crystal & space group & theory & calculated band gap [eV] \\
\hline
CsK(BH$_{4}$)$_{2}$ & R-3m & DFT-HSE06 & 6.98 \\